Calculated properties

PBE+D3(BJ) predicts that In4Te2SeS (I-4m2, #119) (+4.5% isotropic strain within the (001) plane) has an electronic density of states near the Fermi level (within about 0.2 eV) of 0.401 states/eV per atom. DFT-PBE predicts that Sn2Ge5C (P3m1, #156) has a formation energy of 0.34 eV per atom. PET-OMat-S (machine-learned potential) gives Hg2CrGe2 (Imm2, #44) a lowest zone-center optical phonon frequency (negative if imaginary) of 22.35 cm^-1. DFT-PBE predicts that Ga2AlN3 (P63mc) has a static dielectric constant of 10.1.